crystal, system, method, remark, dissociation energy at 0 K [eV]
elimination of neutral SH from gaseous CF3SH⁻ (a loosely bound anionic complex) to form CF3⁻, parent molecule: trifluoromethanethiol, ωB97M-V//ωB97X-D3(BJ), not checked against measurements, 2.27
the gas-phase dissociation CF3COMe⁺ → CH3C(O)CF2 + F⁺, "parent molecule: 1,1,1-trifluoroacetone", ωB97M-V//ωB97X-D3(BJ), not checked against measurements, 11.93
the gas-phase dissociation AgI⁻ → Ag + I⁻, -, ωB97M-V//ωB97X-D3(BJ), not checked against measurements, 0.99
breakup of the free negative ion InH2F⁻ into InHF and H⁻ fragments, -, ωB97M-V//ωB97X-D3(BJ), not checked against measurements, 3.05